Computed values

HSE06 on r²SCAN+rVV10 geometries gives 2H-phase MoSe2 (P63/mmc) with 6.25% substitution of F for Se (dopant density 2.0×10²¹ cm⁻³) (bulk vdW solid, neutral dopant array, undoped-host lattice parameters from r2SCAN+rVV10, site point group m, SOC off) (remark: not checked against measurements; another form is close in energy, and other methods may prefer it) an energy of the conduction valley at 0.25 of the way from K to H relative to the band edge (undoped host) of 0.172 eV, a depth of the valence valley at K below the valence band edge (undoped host) of 0.274 eV and a change on doping in the depth of the valence valley at K below the valence band edge of 0.002 eV. HSE06 on r²SCAN+rVV10 geometries predicts that 2H-WS2 (space group P63/mmc) with Sn replacing 4.17% of the W atoms (7.7×10²⁰ cm⁻³) (ordered uncharged dopants in a bulk layered crystal, r2SCAN+rVV10-optimized lattice of the undoped material, spin-orbit effects ignored) (remark: not checked against measurements; its carriers are neither clearly free nor bound) has an energy of the conduction valley at 0.25 of the way from K to H relative to the band edge (undoped host) of 0.122 eV and a change on doping in the energy of the conduction valley at 0.25 of the way from K to H relative to the band edge of -0.038 eV. r²SCAN on r²SCAN+rVV10 geometries predicts that 2H-MoSe2 (space group P63/mmc) with Si replacing 2.08% of the Se atoms (6.7×10²⁰ cm⁻³) (ordered uncharged dopants in a bulk layered crystal, r2SCAN+rVV10-optimized lattice of the undoped material, spin-orbit effects ignored) (remark: not checked against measurements) has an energy of the conduction valley at 0.25 of the way from K to H relative to the band edge (undoped host) of 0.179 eV, a change on doping in the energy of the conduction valley at 0.25 of the way from K to H relative to the band edge of -0.018 eV, a depth of the valence valley at K below the valence band edge (undoped host) of 0.323 eV and a change on doping in the depth of the valence valley at K below the valence band edge of -0.110 eV. r²SCAN on r²SCAN+rVV10 geometries gives 2H-WSe2 (space group P63/mmc) with Cl replacing 2.08% of the Se atoms (6.7×10²⁰ cm⁻³) (ordered uncharged dopants in a bulk layered crystal, r2SCAN+rVV10-optimized lattice of the undoped material, spin-orbit effects ignored) (remark: not checked against measurements) an energy of the conduction valley at 0.25 of the way from K to H relative to the band edge (undoped host) of 0.255 eV, a change on doping in the energy of the conduction valley at 0.25 of the way from K to H relative to the band edge of 0.053 eV, a depth of the valence valley at K below the valence band edge (undoped host) of 0.225 eV and a change on doping in the depth of the valence valley at K below the valence band edge of -0.001 eV.